Simulation summary

compound & symmetry & theory & mean atomic volume [Å³/atom] \\
\hline
rhombohedral Au$_2$GaPtSc$_4$ & R-3m & PET-OMat-S (machine-learned potential) & 19 \\